DFT results

- clean GaAs(110), Mo atom (bonded to 2 O and 2 Cl, and to As of the surface) of intact adsorbed MoO2Cl2, coverage 0.74 per nm²: r2SCAN on r2SCAN+rVV10 geometries Bader atomic charge q(Mo) in the electronic ground state 2.31 e
- 4H-SiC, O$_{\mathrm{i}}$–O$_{\mathrm{i}}$, 4H polytype, charge 0, Cs symmetry, local vibrational mode: the 4th highest of 4, mainly a stretch of Si-O, in a phonon gap: DFT (r2SCAN) (remark: its lab check passed, but had no case like this) harmonic isotopic frequency shift on replacing ¹⁶O with ¹⁸O at both O sites of the defect -12.9 cm⁻¹
- α-cristobalite SiO$_{2}$(101) with 4.9 Q³ silanols/nm², surface O atom (bonded to Si, and to Si of the adsorbate; 0.1 Å above the adsorbate-free surface's top heavy atom) beside the adsorbed product of the step O-H* + SiMe3(OEt) → O-SiMe2(OEt)* + CH4, coverage 0.61 per nm²: r2SCAN+rVV10 (remark: the product may have lower forms) bonded O–Si distance 1.60 Å, r(O_surf–Si_ads) 1.62 Å
- Ge(111), with one H on each top Ge atom, etch step (*Ge)SiHF2 + HF(g) → *GeH + SiHF3(g) (HF breaking the last Si-Ge back bond), 1.25 nm² cell: HSE06-D3(BJ)//r2SCAN+rVV10 (remark: not checked against measurements) binding energy of the reactant to the surface (negative if bound) -0.23 eV, overall reaction energy (isolated reactants to isolated products) -1.05 eV, reaction energy ΔE$_{r}$ (free reactants to adsorbed products, desorption excluded) -1.25 eV, E$_{des}$ of the gaseous product 0.21 eV
- bare TiN(100), bis(ethylbenzene)molybdenum adsorbed on a full inhibitor layer of butanethiol (bound by BuSH → C4H9S* + ½ H2; 5.6 per nm²), less one molecule per cell,, 1.78 nm² cell: transition-state theory on rev-vdW-DF2//r2SCAN+rVV10 (remark: not checked against measurements; a structure isn't fully relaxed; its electronic state is in doubt; the reference layer relaxed to a lower form; with estimated vibrations) log10(k$_{des}$/s⁻¹) for molecular desorption at 150 °C 12.1
- the aqueous equilibrium [Zn(CH2N5)(H2O)5]⁺ ⇌ [Zn(CH2N5)(OH)(H2O)2] + 2 H2O + H⁺, ligand, in any protonation state: 5-aminotetrazolate: r2SCAN-D4/SMD//B3LYP-D4 with no outer waters and a literature proton hydration energy (remark: the same calculation in ωB97M-V/SMD missed its lab check; the method's mean absolute error on like measurements is 4.0 log units) pKa value at 25 °C 8.7
- rupture of the silicon–oxygen bond of the low-k organosilicate model compound Si(CH$_{3}$)$_{3}$-OSiH$_{3}$ by HCl in an aqueous medium, 3 further explicit waters, etchant at 1 mol/L, its parts already together, direct path with no adduct: ωB97M-V/SMD//B3LYP-D4 (remark: this method missed its lab check) relative Gibbs energy of the pre-reactive complex (25 °C, separated reactants as zero) 26.1 kJ mol⁻¹, Gibbs free energy of the transition state (Si–Cl formation, Si–O cleavage, 2 H transfers) relative to the separated reactants at 25 °C 87.2 kJ mol⁻¹, G(product complex) − G(separated reactants) at 25 °C 45.6 kJ mol⁻¹
- gaseous CF2OCFCF2: ωB97M-V//ωB97X-D3(BJ) (remark: not checked against measurements) adiabatic ionization energy 7.91 eV
- bare Si(100) p(2×2) surface with tilted dimers, C atom (bonded to 3 H and Si; one of 3 alike) of intact adsorbed SiMe3Cl, coverage 0.85 per nm²: PBEsol ΔSCF on r2SCAN+rVV10 geometries (remark: its lab check passed, but had no case like this; at best metastable, as a reacted form is lower) binding energy E$_{b}$ of the carbon 1s level with respect to the vacuum level of the surface without adsorbates (calibrated to one measured line) 289.83 eV
- Al-terminated (111) surface of CsCl-type NiAl with one O adatom per supercell, 128 Å² surface cell: LAK + Boltzmann transport (remark: the same calculation in r2SCAN missed its lab check on pure metals) diffusivity of surface scattering, 1 - p (0 if perfectly specular) 0.802, excess resistivity × film thickness per surface, thick-film limit 12.72 μΩ cm nm, diffuse scattering cross section per defect 3.0 Å², surface-defect resistivity increase times thickness, referred to the clean surface, per 1 nm⁻² of defects 0.48 μΩ cm nm
- InGaZnO$_{4}$ in the amorphous phase, O atom (neighbours Zn at 2.04 Å (which has 4 O), In at 2.08 Å (5 O), Zn at 2.09 Å (4 O), In at 2.11 Å (5 O); 2.75 Å from the defect) at an O vacancy (charge 0; the missing O was bonded to 2 In and 1 Zn; nearest metals Zn at 1.7 Å, In at 1.8 Å, In at 2.2 Å, Zn at 2.7 Å and Zn at 3.1 Å), 1 eV broadening, energy scale calibrated to ZnO's measured peak: r2SCAN with half a core hole (remark: such values missed their lab check; a learned potential made the glass) X-ray absorption onset E$_{onset}$ at the O K edge (0.25 Mb criterion) 530.97 eV, center of mass of the O K-edge XAS spectrum between 528 and 548 eV 538.69 eV, O K-edge XANES peak energy (peak 1 of 3) 532.0 eV, absorption peak position E$_{peak}$ at the O K edge (peak 2 of 3) 535.5 eV, hν at O K-edge XAS peak 3 of 3 538.1 eV
- rutile TiO$_{2}$ (space group P4$_{2}$/mnm), Fe$_{\mathrm{Ti}}$ defect, charge +2, spin 2, about Cs symmetry, nucleus: O with 1 Fe at 1.90 Å and 2 Ti at 2.21 to 2.23 Å, 1.9 Å from the atom with the most spin: hybrid DFT (HSE06) ¹⁷O A$_{iso}$ -15.0 MHz, oxygen-17 anisotropic hyperfine constant b, defined by A∥ = a + 2b -31.4 MHz, e²qQ/h for ¹⁷O -11.6 MHz, quadrupole asymmetry parameter 0.78, N↑ − N↓ in the atom's Voronoi cell 0.819 electrons, integrated s spin density inside the atomic PAW sphere 0.013 electrons
- one Ga atom on free-standing graphene with a single C vacancy whose 3 rim atoms are replaced by N: HSE06+rVV10 on r2SCAN+rVV10 geometries (remark: the same calculation in r2SCAN+rVV10 missed its lab check) binding energy at the most stable site, relative to the free atom (positive = bound) 4.47 eV, energy at the top of the pass-through barrier, relative to the atom far from the sheet -1.56 eV, ΔE$_{min}$ (ref. adatom on pristine sheet) -3.47 eV, saddle-point energy for permeation through the sheet, relative to an adatom on the pristine sheet -0.56 eV
- amorphous In-Ga-Zn-O (In:Ga:Zn = 4:2:3), Zn atom (bonded to 4 O; 3.47 Å from the defect) at an O vacancy holding one H (charge -1; as H on metal; the missing O was bonded to 2 In and 1 Ga; nearest metals In at 1.9 Å, In at 2.1 Å, Ga at 2.9 Å, In at 3.1 Å and Ga at 3.2 Å): DFT (r2SCAN) (remark: not checked against measurements; a learned potential made the glass; it may ionize in a larger cell; metals trap two of the electrons, and in HSE06 such forms are almost never as stable as charge +1; includes a lasting rearrangement of the glass; without the cell's charged background, about 0.2 eV higher per unit of positive charge; with the core hole its sign may differ) Zn 1s BE shift (initial state only) vs. mean Zn BE of the defect-free film -0.17 eV, initial-state Zn 1s core-level shift (CLS) from the same atom's binding energy in the pristine structure 0.00 eV
- Gd-doped layered hexagonal AlN (8.33% of cation sites, layers held flat), clamped to the wurtzite phase's (0001) plane at -3% biaxial strain, one quasi-random Al44Gd4N48 cell: DFT-PBEsol (remark: not checked against measurements) cell parameter a 3.081 Å, unit-cell dimension along the c axis 5.322 Å
- one Nb atom on a perfect, vacancy-free 1T-HfS$_{2}$ ML sheet (freestanding), where it lands: r2SCAN+rVV10 net atomic charge of Nb from Bader analysis 1.09 e, Hirshfeld-partitioned spin magnetization on Nb 0.58 μ_B, net spin magnetization 1 μ_B, shortest Nb-S distance 2.35 Å, shortest Nb-Hf distance 3.01 Å
- oxygen interstitial (O_i) in a-In-Ga-Zn-O with In:Ga:Zn = 2:1:1, at a site where it rests at charge 0 as a peroxide ion, with O bonded to In at 2.25 Å, In at 2.30 Å, In at 2.63 Å, and O bonded to In at 2.18 Å, In at 2.29 Å, In at 2.30 Å: DD-PBE0 (remark: a learned potential made the glass; not checked against measurements, and a related check on crystals missed; a single hole may be bound too weakly; one site in one model; includes a lasting rearrangement of the glass) transition level ε(0/-1) measured down from the CBM 0.78 eV, transition level ε(-1/-2) measured down from the CBM 2.02 eV, transition level ε(0/-1) measured from the VBM 2.33 eV, transition level ε(-1/-2) measured from the VBM 1.08 eV
- gas-phase dissociative ionization e⁻ + GeH2(thf) → GeH(thf)⁺ + H + 2 e⁻, thf: tetrahydrofuran: r2SCAN-D4//ωB97X-D3(BJ) (remark: not checked against measurements) reaction threshold energy from thermochemistry at 0 K 8.87 eV
- R-stacked bilayer BN switching from Ab Bc to Ab Ca stacking by interlayer sliding, at +4% biaxial strain, sites lettered from the bottom, anions in capitals: r2SCAN+rVV10 (remark: this method missed its lab check) width of a shear stacking boundary according to the Frenkel-Kontorova model 6.29 nm
- zinc-blende SiGe (space group F-43m), N on Si's site, an ordered alloy, net spin 1 μB at charge 0 and 0 μB at charge -1, in a metastable form at charge -1: HISS + one-dimensional multiphonon theory with HSE06 coupling (remark: the same atoms are lower as another defect; other routes probably dominate; such values missed their lab check badly, and real capture can be far faster) direct MPE electron capture cross section at 300 K (initial charge 0) 2.1e-16 cm²
- neutral As atom interacting with a neutral Tl atom in vacuum, lowest electronic state found, the interaction energy over the bare nuclei's repulsion: scalar-relativistic r2SCAN (remark: not checked against measurements) Coulomb screening factor for atoms 0.8 Å apart 0.0122, Coulomb screening factor for atoms 0.9 Å apart 0.00845, Coulomb screening factor for atoms 1 Å apart 0.00579
- AlP (space group F-43m), perfect screw dislocation, Burgers vector 1/2⟨110⟩, line along ⟨110⟩, core structure: glide set, reconstructed with a double period, dipole array with cores 19 Å apart: DFT (r2SCAN) (remark: not checked against measurements) shortest Al-P bond length at the dislocation core 2.32 Å, max. Al-P bond length (dislocation core) 2.50 Å, d(P-P) at the dislocation core 2.31 Å, d(Al-Al) at the dislocation core 2.75 Å
- CH$_{3}$C(C)CH$_{2}$* → CH$_{2}$CC* + CH$_{3}$* on the Mo/N-terminated β-Mo$_{2}$N(001) surface: harmonic transition-state theory on optB88-vdW//rev-vdW-DF2 (remark: the same calculation in rev-vdW-DF2 missed its lab check on barriers) log10 k$_{f}$(200 °C) in s⁻¹ 3.3, log10 k$_{f}$(300 °C) in s⁻¹ 5.1, log10 k$_{f}$(400 °C) in s⁻¹ 6.3
- Mg$_{3}$In (space group P6$_{3}$/mmc), r2SCAN structure: r2SCAN + Boltzmann transport with a constant mean free path (remark: not checked against measurements) three-axis-averaged transverse orbital Δρ/ρ(0) at Bℓ = 100 T nm (ℓ the mean free path) 4.9 %, three-axis-averaged transverse orbital Δρ/ρ(0) at Bℓ = 1000 T nm (ℓ the mean free path) 86 %, longitudinal orbital MR ratio [ρ(B) − ρ(0)]/ρ(0) at Bℓ = 100 T nm, three-axis mean 2.7 %, longitudinal orbital MR ratio [ρ(B) − ρ(0)]/ρ(0) at Bℓ = 1000 T nm, three-axis mean 32 %
- Al7BN8 (space group Cm), interstitial P, an ordered alloy: hybrid DFT (HSE06) r$_{min}$(P–N), charge state q = +3 1.67 Å, r$_{min}$(P–N), charge state q = +1 1.76 Å, r$_{min}$(P–B), charge state q = 0 1.82 Å, r$_{min}$(P–B), charge state q = -1 1.84 Å, r$_{min}$(P–B), charge state q = -3 1.94 Å
- perovskite KTaO3, (001) film at -3% biaxial strain, space group P4mm, pseudocubic axes a ≤ b: DFT-PBEsol (remark: not checked against measurements; functionals give different space groups) lattice parameter along the a axis 3.867 Å, b 3.867 Å, length of lattice vector c 4.126 Å, V/f.u. 61.71 Å^3, mean octahedron–anion–octahedron bond angle 172.0 degrees
- Al$_{2}$La (space group Fd-3m), jump of one matrix lanthanum atom into an adjacent vacant lanthanum site, 3.52 Å jump with fractional vector 0.25, 0.25, 0.25: r2SCAN + a wind-force scattering model (remark: this method missed its lab check; its sign is often wrong in transition metals) wind effective charge–resistivity product K for current along the hop direction (negative if the atom is pushed with the electrons) -172 μΩ cm
- Hf-doped BaTiO$_{3}$ perovskite (4 Hf replacing Ti per 8 f.u.), one quasi-random cell, stress-free, space group Cc: DD-PBE0 on r2SCAN+rVV10 geometries (remark: not checked against measurements) theoretical energy band gap 4.38 eV
- hexagonal SiC (4H, P6₃mc) with 1.0×10²¹ B atoms/cm³ occupying 2.08% of the Si positions, periodic array of neutral dopants, site beside 4 C (hexagonal), at the undoped r2SCAN lattice, site symmetry 3m, no spin-orbit coupling: LAK on r2SCAN geometries (remark: not checked against measurements; another form is close in energy, and other methods may prefer it) Fermi velocity relative to that of the undoped band, corrected for supercell zone folding 0.99, spectral weight of the band crossing E$_{F}$ after unfolding 91 %, projection of the band onto B atoms at the Fermi surface 1.6 %, contribution of the replaced host atom to the band at the Fermi surface before doping 0.6 %
- dissociation of an isolated AlH(SiH$_{3}$) molecule into Al(SiH$_{3}$) and H⁻ upon capture of a free electron: B2GP-PLYP-D3(BJ)//ωB97X-D3(BJ) (remark: not checked against measurements) reaction threshold energy from thermochemistry at 0 K 1.63 eV
- the gas-phase dissociative electron attachment e⁻ + MgCp(NCO) → Mg(NCO) + Cp⁻: B2GP-PLYP-D3(BJ)//ωB97X-D3(BJ) (remark: not checked against measurements) reaction threshold energy from thermochemistry at 0 K 1.77 eV
- CH$_{3}$C(CH)(CH$_{3}$)NH$_{2}$* + O* -> CH$_{3}$C(C)(CH$_{3}$)NH$_{2}$* + OH* on Ru (0001): rev-vdW-DF2 (remark: not checked against measurements) reaction energy relative to isolated adsorbed species, without coadsorbate interactions 0.17 eV